## amorphous In-Ga-Zn oxide (In:Ga:Zn = 1:1:2), Zn atom (neighbours O at 1.98, 1.99 and 2.00 Å; H at 1.60 Å; nearest metal Zn at 2.77 Å; 1.6 Å from the defect) at an O vacancy holding two H (charge 0; as two H on metals; the missing O was bonded to 1 Ga and 2 Zn; nearest metals Ga at 1.9 Å, Zn at 1.9 Å, Zn at 2.1 Å, Zn at 3.1 Å and Ga at 3.3 Å)
r2SCAN results
remark: such values missed their lab check; a learned potential made the glass; the sign means little, as η is near 1
C_Q (e²qQ/h) of ⁶⁷Zn: -16.6 MHz
electric-field-gradient (EFG) asymmetry η: 0.91

## aqueous-phase reaction of H2O with Ge(GeH3)(OH)2-GeH3 (Ge cluster model) that breaks the Ge-Ge bond, no further explicit waters, etchant at 1 mol/L, direct path with no adduct
PBE0-D3(BJ)/SMD//B3LYP-D4 results
remark: this method missed its lab check; ωB97M-V's barriers for Ge and SiGe are far above those from measured etch rates
largest free energy barrier at 25 °C measured from the reactants or any preceding minimum: 163.3 kJ/mol
log10 of the per-bond transition state theory rate in s⁻¹ at 25 °C in pure H2O: -15.8

## reaction N2H4* → NH2NH* + H* on Mo(110) with 1.1 toluene per nm² preadsorbed, 1.75 nm² cell
RPBE//rev-vdW-DF2 results
remark: not checked against measurements
energy change of the surface reaction, each species adsorbed on its own: -1.22 eV

## monoclinic zirconia (space group P21/c, monoclinic), S(O) center, charge +1, spin 1/2, on the O site with 3 Zr at a mean 2.09 Å, about C1 symmetry, nucleus: O with 3 Zr at 2.07 to 2.17 Å, 3.03 Å from the atom with the most spin
DD-PBE0 on HSE06 geometries results
remark: this charge is never the stable one
a_iso(¹⁷O): -5.85 MHz
A_dip(¹⁷O) (A∥ = A_iso + 2A_dip): -3.96 MHz
¹⁷O quadrupole coupling constant: 1.61 MHz
Voronoi spin population of the atom: 0.027 electrons

## Al1 Ga3 P4 (space group P-43m, cubic), Sn(Al) center, an ordered alloy
r2SCAN with HSE06 band edges + a hydrogenic model with r2SCAN's band mass results
remark: this method missed its lab check
(0/+) charge transition level above the VBM: 2.25 eV
(0/+) charge transition level below the CBM: 0.04 eV

## amorphous Ga-Zn-O with Ga:Zn = 1:2, Zn atom (with a share of the trapped electrons; neighbours O at 2.00, 2.18 and 2.30 Å; nearest metal Zn at 2.44 Å; 2.8 Å from the defect) at an O vacancy holding one H (charge -1; as H on metal; the missing O was bonded to 1 Ga and 3 Zn; nearest metals Ga at 1.8 Å, Zn at 2.1 Å, Zn at 2.2 Å, Zn at 2.8 Å and Zn at 3.2 Å)
r2SCAN ΔSCF results
remark: not checked against measurements; a learned potential made the glass; metals trap two of the electrons, and in HSE06 such forms are almost never as stable as charge +1; without the cell's charged background, about 0.2 eV higher per unit of positive charge
XPS chemical shift ΔEb of the Zn 2p level relative to its mean in the defect-free film: 0.33 eV

## bare β-Ga2O3(010), surface Ga atom (bonded to 5 O, and to O of the adsorbate; 1.6 Å below the adsorbate-free surface's top heavy atom) beside intact adsorbed acetic acid, coverage 0.73 per nm²
r2SCAN on r2SCAN+rVV10 geometries results
remark: the surface is metastable, as it has a lower form; at best metastable, as a reacted form is lower; a bond of the surface opens
net Bader charge of the gallium atom in the ground state: 1.98 e
Ga Bader charge (core-hole state, incl. hole charge): 2.37 e

## aluminum nitride (AlN) (space group P63mc, hexagonal), cleavage fracture on a (10-10) plane decorated with Te_N substitutional defects, wurtzite structure, 1.62 Te per nm² or 1 per 4 primitive cells of the plane, neutral cell, cut between atomic planes 1.79 Å apart, with Al and N outermost on both sides
r2SCAN results
cohesive stress at a rigid separation of 0.25 Å: 33.0 GPa
cohesive stress at a rigid separation of 0.45 Å: 38.0 GPa
cohesive stress at a rigid separation of 0.65 Å: 35.3 GPa
cohesive stress at a rigid separation of 0.9 Å: 28.0 GPa
cohesive stress at a rigid separation of 1.4 Å: 14.1 GPa
cohesive stress at a rigid separation of 2.2 Å: 3.98 GPa

## gaseous HfCp(NMe2)2, name: (cyclopentadienyl)bis(dimethylamido)hafnium
G0W0@ωB97X-D3(BJ)//ωB97X-D3(BJ) results
remark: not checked against measurements
vertical ionization energy from occupied level 19 (counted from the HOMO, degenerate levels as one): 26.7 eV
vertical ionization energy from occupied level 20 (counted from the HOMO, degenerate levels as one): 26.9 eV
vertical ionization energy from occupied level 21 (counted from the HOMO, degenerate levels as one): 38.9 eV
vertical ionization energy from occupied level 22 (counted from the HOMO, degenerate levels as one): 39.2 eV

## cubic rocksalt (B1) GaN with beryllium and germanium substituting 16.7% and 16.7% of the cations, respectively, stress-free, one quasi-random Ga32Be8Ge8N48 cell
r2SCAN+rVV10 results
volume per cation site: 18.39 Å³

## Si3H8 adsorbed on Si-terminated TaSi2(10-12) precovered with 7.9 Br per nm², 1.53 nm² cell
RPBE//rev-vdW-DF2 results
remark: the same calculation in rev-vdW-DF2 missed its lab check on clean surfaces; the surface itself rearranges; an adsorbed state may be short-lived; it may split as it lands; the layer has a lower arrangement that the search missed; may include a further rebuilding of the surface; the clean surface was searched harder than the layer; it binds differently on the clean surface
ΔE_ads relative to the clean surface (positive = weaker adsorption): 0.32 eV

## diamond-cubic germanium, Mn(i) center, at the measured lattice, charge +1, spin 2, about C3v symmetry
r2SCAN on HSE06 geometries results
net unpaired spin on all germanium atoms combined: 0.17 electrons
net unpaired spin on all manganese atoms combined: 3.83 electrons

## amorphous indium gallium zinc oxide with an atomic ratio of In:Ga:Zn = 3:2:1, O atom (bonded to 3 In and 1 Ga; 2.65 Å from the defect) at interstitial H (charge -1; as H on metal; nearest metals Ga at 1.6 Å, Ga at 2.9 Å, In at 3.0 Å, Zn at 3.5 Å and Ga at 3.5 Å)
LAK on r2SCAN geometries results
remark: such values missed their lab check; a learned potential made the glass; usually not the lowest form at this charge
¹⁷O NMR quadrupolar coupling parameter C_Q: 1.51 MHz

## otherwise H-passivated C(110) diamond surface, reaction BH3(g) → BH2* + H* (dissociative adsorption) at two bonded surface atoms (bare C and bare C), 1.07 nm² cell
r2SCAN+rVV10 results
bond distance of the new B-C bond in the product state: 1.58 Å
bond distance of the new H-C bond in the product state: 1.09 Å

## F absorbed interstitially just under the (111) surface of Pd, the most weakly bound atom of an adsorbed layer of 10.1 F atoms/nm² (6 per cell), with the others left on the surface, most stable site 2.15 to 4.3 Å deep
rev-vdW-DF2 results
remark: metastable, as a structure with a displaced host atom lies over 1 eV lower
vibrational wavenumber of F in the frozen host (lowest of its three modes): 157 cm-1
ν_mid(F) (middle of 3 modes, fixed host): 175 cm-1
highest of the three vibrational frequencies of F (host atoms fixed): 514 cm-1

## free-standing (111) slab of monoclinic (P21/c) Hf0.5Zr0.5O2 with 5 cation layers, Hf and Zr in alternate planes, with 4 HF taken up on each face per 49 Å² cell
one-shot HSE06 on r2SCAN+rVV10 orbitals and geometries results
remark: not checked against measurements; sensitive to the arrangement of H
IP − IP_bare (each from the bulk valence band edge and averaged over both faces): 0.58 eV

## hydroxylated SnO2(110) surface of rutile carrying 4.7 terminal plus 4.7 bridging OH per nm², Ga atom (in C2H6Ga; bonded to 2 C, and to 2 O of the surface) of the adsorbed product of the step O-H* + GaMe3 → O-GaMe2* + CH4, coverage 0.78 per nm²
HSE06 ΔSCF on r2SCAN+rVV10 geometries results
remark: its lab check passed, but had no case like this; its calibration, in a metal, may not carry over; the product may have lower forms
Ga 2p3/2 core-level binding energy (CLBE, from the surface's pre-adsorption vacuum level, aligned to one measured peak): 1122.34 eV

## bare rutile TiO2(110), surface Ti atom (bonded to H and 5 O; 1.0 Å below the adsorbate-free surface's top heavy atom) beside the adsorbed product of the step H2 → H* + H* (H2 dissociates at a bond to H), coverage 0.87 per nm²
r2SCAN ΔSCF on r2SCAN+rVV10 geometries results
remark: the product may have lower forms; less sure, as electrons probably drifted into a level that the hole pulls down; less sure for a transition metal in a compound
Ti 2p3/2 chemical shift referenced to the substrate's own Ti 2p3/2 line: -0.25 eV
relaxation contribution to the Ti 2p3/2 chemical shift with respect to the substrate peak: 0.17 eV

## amorphous SiO2 with a surface OH density of 4.1 nm⁻², reaction O-H* + O-Ta(OEt)4* → (O)2Ta(OEt)3* + EtOH (later ligand exchange; following O-H* + Ta(OEt)5 → O-Ta(OEt)4* + EtOH; the grafted Ta is bonded to one O and one OH of the surface), 1.45 nm² cell
HSE06-D3(BJ)//r2SCAN+rVV10 results
remark: not checked against measurements; one patch of a glass that a learned potential made
E(separated products) − E(initial state): 0.66 eV
ΔEr (to separated products, best site found): 0.59 eV
reaction energy to the bound products, pre-desorption: -0.23 eV
energy cost of releasing the product molecule from the surface into the gas phase: 0.89 eV

## alpha-alumina (space group R-3c, rhombohedral), (Cl(O)–Mg(Al)) defect complex, charge +1, spin 1/2, about C1 symmetry, nucleus: Al with 6 O at 1.86 to 1.96 Å, 1.96 Å from the atom with the most spin
HSE06 results
remark: this charge is never the stable one
²⁷Al CQ: 3.96 MHz
EFG asymmetry (Vxx − Vyy)/Vzz: 0.84
Voronoi spin population of the atom: -0.005 electrons
site-projected net spin of s character (PAW sphere): -0.002 electrons
p-orbital spin population in the atom's PAW sphere: -0.003 electrons
d contribution to the site's PAW-sphere spin magnetisation: -0.001 electrons

## amorphous In-Zn-O with In:Zn = 1:3, Zn atom (bonded to 4 O; 4.00 Å from the defect) at an O vacancy (charge +2; the missing O was bonded to 2 In and 1 Zn; nearest metals In at 2.4 Å, In at 2.4 Å, Zn at 2.7 Å, Zn at 3.0 Å and Zn at 3.4 Å)
r2SCAN results
remark: not checked against measurements; a learned potential made the glass; without the cell's charged background, about 0.2 eV higher per unit of positive charge; with the core hole its sign may differ
ΔEB(Zn 1s, initial state) with respect to the pristine-film Zn average: -0.53 eV
initial-state Zn 1s core-level shift (CLS) from the same atom's binding energy in the pristine structure: -0.21 eV

## magnesium oxide (MgO) (space group Fm-3m, cubic), C(i) center, charge +4, no free-carrier scattering, 1e20 defects/cm³
PBEsol (partly with r2SCAN force constants) + T-matrix and Boltzmann transport results
remark: the same calculation in r2SCAN missed its lab check on dopants that give free carriers; the defect's scattering is probably a little low
κph at 300 K for a 20 nm phonon-boundary scattering length: 13.2 W m⁻¹ K⁻¹
κph at 300 K for a 100 nm phonon-boundary scattering length: 18.9 W m⁻¹ K⁻¹
κph at 300 K for a 1000 nm phonon-boundary scattering length: 24.9 W m⁻¹ K⁻¹

## clean (110) facet of In0.5Ga0.5As, etch step NF3(g) → F (on 1 In) + NF2 (on 1 As) (NF3 breaking its N-F bond), 1.46 nm² cell
r2SCAN+rVV10 results
remark: its k-points omit Γ, so the gap may be too wide; the alloy is an ordered stand-in
position of the slab's highest filled level prior to reaction, with the vacuum level set to zero: -5.39 eV
slab conduction band minimum (CBM) including surface states, relative to vacuum, before reaction: -3.75 eV

## anatase TiO2 (I41/amd) with Cl at 1.56% of the O positions and a dopant density of 9.1 × 10²⁰ /cm³, periodic array of neutral dopants, at the undoped r2SCAN lattice, site symmetry m, no spin-orbit coupling
LAK on r2SCAN geometries results
remark: not checked against measurements; another form is close in energy, and other methods may prefer it
penetration of the Fermi level into the conduction band of the impurity-free host with as many electrons in a uniform positive background: 0.308 eV